crystal & symmetry & theory & bulk modulus [GPa] \\
\hline
cubic Be6CdHgSe8 (beryllium cadmium mercury selenide) & F-43m & PBEsol & 71 \\
AlNb2Mo & Immm & r2SCAN & 178 \\
tetragonal Na2CdSiS4 & I-42m & r2SCAN & 42 \\
tetragonal Ba2Zr2S5 (barium zirconium sulfide) & P4/mmm & r2SCAN & 63 \\